Computed values

## bare β-Ga2O3(010), surface Ga atom (bonded to 3 O, and to Cl of the adsorbate; 0.1 Å below the adsorbate-free surface's top heavy atom; Ga-O 1.76 to 1.87 Å, Ga-adsorbate Cl 2.41 Å; one of 2 alike) beside reacted SiHCl3 (split into Cl2HSi (on Ga and O) and Cl (on Ga)), coverage 0.73 per nm²
HSE06 ΔSCF on r2SCAN+rVV10 geometries results
remark: its lab check passed, but had no case like this; the surface is metastable, as it has a lower form; its calibration, in a metal, may not carry over; other products may be lower
core-level Ga 2p3/2 binding energy (from the vacuum level of the adsorbate-free surface, calibrated to one measured line): 1123.38 eV

## AlN(10-10) with one NH2 on each surface Al atom and one H on each surface N atom, Ga atom (bonded to 3 C, and to N of the surface) of intact adsorbed GaMe3, adsorbed at an areal density of 1.08/nm²
r2SCAN ΔSCF on r2SCAN+rVV10 geometries results
remark: its lab check passed, but had no case like this; its calibration, in a metal, may not carry over
core-level Ga 2p3/2 binding energy (from the vacuum level of the adsorbate-free surface, calibrated to one measured line): 1120.23 eV

## bare (110) face of GaAs, surface Ga atom (bonded to 3 As, and to O of the adsorbate; 0.5 Å below the adsorbate-free surface's top heavy atom) beside intact adsorbed HCOOH, adsorbed at an areal density of 0.74/nm²
r2SCAN ΔSCF on r2SCAN+rVV10 geometries results
remark: its lab check passed, but had no case like this; its calibration, in a metal, may not carry over
core-level Ga 2p3/2 binding energy (from the vacuum level of the adsorbate-free surface, calibrated to one measured line): 1122.03 eV

## amorphous InGaZnO4 with 6.9 OH groups/nm², surface Ga atom (bonded to 3 O, and to N of the adsorbate; 0.9 Å below the adsorbate-free surface's top heavy atom) beside reacted Hf(NEtMe)4 (turned into C12H33HfN4 (with H from the slab, on Ga and O)), adsorbed at an areal density of 0.43/nm²
r2SCAN ΔSCF on r2SCAN+rVV10 geometries results
remark: its lab check passed, but had no case like this; one small patch, and a learned potential made the glass; the surface is metastable, as it has a lower form; its calibration, in a metal, may not carry over; other products may be lower
core-level Ga 2p3/2 binding energy (from the vacuum level of the adsorbate-free surface, calibrated to one measured line): 1121.92 eV

## bare amorphous Al2O3, Ga atom (in C2H6Ga; bonded to 2 C, and to 2 O of the surface) of reacted GaMe3 (split into C2H6Ga (on O) and CH3 (on Al)), coverage 0.90 per nm²
r2SCAN ΔSCF on r2SCAN+rVV10 geometries results
remark: its lab check passed, but had no case like this; one small patch, and a learned potential made the glass; its calibration, in a metal, may not carry over; other products may be lower
core-level Ga 2p3/2 binding energy (from the vacuum level of the adsorbate-free surface, calibrated to one measured line): 1122.90 eV

## hydroxylated wurtzite ZnO(10-10) (OH_t 3.0 nm⁻², OH_br 3.0 nm⁻², H2O 3.0 nm⁻²), Ga atom (in C2H6Ga; bonded to 2 C, and to 2 O of the surface) of the adsorbed product of the step O-H* + GaMe3 → O-GaMe2* + CH4, adsorbed at an areal density of 0.75/nm²
r2SCAN ΔSCF on r2SCAN+rVV10 geometries results
remark: its lab check passed, but had no case like this; its calibration, in a metal, may not carry over; the product may have lower forms
core-level Ga 2p3/2 binding energy (from the vacuum level of the adsorbate-free surface, calibrated to one measured line): 1121.75 eV

## bare (10-10) face of GaN, surface Ga atom (bonded to 3 N, and to I of the adsorbate; level with the adsorbate-free surface's top heavy atom) beside reacted SiH2I2 (split into H2ISi (on Ga and N) and I (on Ga)), adsorbed at an areal density of 1.01/nm²
r2SCAN ΔSCF on r2SCAN+rVV10 geometries results
remark: its lab check passed, but had no case like this; its calibration, in a metal, may not carry over; other products may be lower
core-level Ga 2p3/2 binding energy (from the vacuum level of the adsorbate-free surface, calibrated to one measured line): 1122.45 eV

## adsorbate-free Rh (111) facet, Ga atom (in a molecule with no bond to the surface; bonded to 3 C) of intact adsorbed GaEt3, adsorbed at an areal density of 1.01/nm²
PBEsol ΔSCF on r2SCAN+rVV10 geometries results
remark: its lab check passed, but had no case like this; its calibration, in a metal, may not carry over; at best metastable, as a reacted form is lower; a charge-transfer final state, so the main line may lie higher
core-level Ga 2p3/2 binding energy (from the Fermi level, calibrated to one measured line): 1116.92 eV

## OH-terminated m-HfO2(-111) (terminal OH: 2.3 nm⁻², bridging OH: 2.3 nm⁻²), Ga atom (in C2H6GaO; bonded to O and C, and to 2 O of the surface) of the adsorbed product of the step O-GaEt2* + H2O → O-GaEt(OH)* + C2H6 (earlier: GaEt3 binds at O-H and loses Et as C2H6), adsorbed at an areal density of 0.76/nm²
PBEsol ΔSCF on r2SCAN+rVV10 geometries results
remark: its lab check passed, but had no case like this; its calibration, in a metal, may not carry over; the product may have lower forms
core-level Ga 2p3/2 binding energy (from the vacuum level of the adsorbate-free surface, calibrated to one measured line): 1122.53 eV

## Ge(100)-(2×1):H with H–Ge–Ge–H dimers, Ga atom (in C2H6Ga; bonded to 2 C, and to Ge of the surface) of the adsorbed product of the step Ge-H* + GaMe3 → Ge-GaMe2* + CH4, adsorbed at an areal density of 0.78/nm²
PBEsol ΔSCF on r2SCAN+rVV10 geometries results
remark: its lab check passed, but had no case like this; its calibration, in a metal, may not carry over; the product may have lower forms
core-level Ga 2p3/2 binding energy (from the vacuum level of the adsorbate-free surface, calibrated to one measured line): 1121.61 eV

## β-Si3N4(0001) (6.0 OH/nm², 6.0 NH/nm²), Ga atom (bonded to 3 C, and to O of the surface) of intact adsorbed GaMe3, adsorbed at an areal density of 0.67/nm²
PBEsol ΔSCF on r2SCAN+rVV10 geometries results
remark: its lab check passed, but had no case like this; the surface is metastable, as it has a lower form; its calibration, in a metal, may not carry over
core-level Ga 2p3/2 binding energy (from the vacuum level of the adsorbate-free surface, calibrated to one measured line): 1121.86 eV

## bare (100) face of TiN, Ga atom (in ClGa; bonded to Cl) of reacted GaCl3 (split into ClGa (on Ti) and 2 × Cl (on Ti)), adsorbed at an areal density of 0.86/nm²
r2SCAN ΔSCF on r2SCAN+rVV10 geometries results
remark: its lab check passed, but had no case like this; its calibration, in a metal, may not carry over; other products may be lower
core-level Ga 2p3/2 binding energy (from the Fermi level, calibrated to one measured line): 1117.93 eV